Simulation summary

formula	method	longest Ca bond length in the first coordination shell [Å]
orthorhombic Ca$_{3}$NAs	DFT-PBEsol	2.375